Computed values

HSE06+D3 predicts that a two-dimensional (2D) nanosheet of At2 Cd1 (space group P-3m1, no. 164) (1 layer) has a theoretical Eg (direct) of 2.846 eV.
DFT-PBEsol predicts that a (100) thin film of Rh1 Ru5 (about 12 Å thick ({10-11} on the underlying hexagonal axes)) has an average DOS within approximately ±0.2 eV of the Fermi level of 1.004 states/eV per atom.
DFT-r2SCAN predicts that a Hg2 U1(10-10) slab (space group P6/mmm, no. 191) (8.8 Å film) has a theoretical bandgap of 0.0 eV.
DFT (LDA) predicts that a substitutional tungsten dopant (WAg) (site 1 of 2) in 4H-Ag (space group P6_3/mmc, no. 194) (1 in 36) (remark: doubtful) has an average DOS within approximately ±0.4 eV of the Fermi level of 0.358 states/eV per atom.
DFT-r2SCAN gives a C6 Nb1 Sc3 Ta2(010) slab (space group C2/m, no. 12) (14.3 Å film) an average distance from each atom to its closest neighbor of 2.177 Å, a film thickness (nucleus to nucleus) of 12.76 Å and a minimum atomic pair distance r_min of 2.041 Å.
DFT-r2SCAN predicts that RuRhZnSn (space group F-43m) has a unit-cell parameter a of 6.196 Å.
DFT-r2SCAN gives a substitutional hydrogen impurity at the nitrogen site (HN) (next to 2 Nb and 4 Ta) in N3 Nb2 Ta1 (space group P2_1/m, no. 11) (1 in 12) a substitution energy E_sub of 3.6 eV.
DFT-HSE06 gives Fe1 La2 Li1 O6 (space group R-3, no. 148) (remark: not the ground state) a theoretical width of the largest electronic gap close to EF of 2.417 eV, a theoretical energy of the lowest unoccupied state relative to the highest occupied state of 2.417 eV and a largest local spin magnetic moment μ_spin of 2.793 μ_B.
DFT-PBEsol predicts that a Ni2 P2 U1(100) slab (space group I4/mmm, no. 139) (3.7 Å film) has an average distance from each atom to its closest neighbor of 2.302 Å, a film thickness (nucleus to nucleus) of 2.833 Å and a minimum atomic pair distance r_min of 2.166 Å.
DFT (LDA) predicts that Ca2 H6 Ru1 (space group Fm-3m, no. 225) has a longitudinal wave speed cL in a polycrystal of 6.001 km/s, a S-wave velocity of the polycrystalline material of 3.610 km/s and a Debye temperature from elastic constants of 557.3 K.
DFT-r2SCAN gives the neutral platinum self-interstitial (Pt_i) in vacancy-ordered double perovskite Cs2PtI6 (36-atom cell) (remark: doubtful: the moment doesn't fit the electron count, so bands are partly filled on this k-mesh) a net magnetic moment of the simulation cell (spin only) of 1.001 μ_B and a largest local spin magnetic moment μ_spin of 0.184 μ_B.
DFT-PBEsol predicts that Co5 Mo1 Si4 (space group P4/mmm, no. 123) has a net magnetization of 0.2 Bohr magnetons per atom.